crystal & case & method & remark & ¹⁷O quadrupole coupling C_Q (eQV_zz/h) [MHz] & EFG asymmetry parameter η \\
\hline
amorphous form of InGaZnO4 & O atom (bonded to 3 In; 3.02 Å from the defect) at an O vacancy holding two H (charge 0; as two H on metals; the missing O was bonded to 1 In, 1 Ga and 1 Zn; nearest metals Ga at 1.9 Å, Zn at 2.3 Å, In at 2.5 Å, Ga at 2.8 Å and Ga at 3.1 Å) & r2SCAN & such values missed their lab check; a learned potential made the glass; includes a lasting rearrangement of the glass & 4.80 & 0.53 \\